Calculations on the (10-12) surface of Sc2Co3Ga [P-3m1] with RPBE (remark: on (10−12), next to Co, Ga and Sc) yield a final-state energy EFS for N2 dissociation (adjacent fragments, RPBE) of -2.20 eV.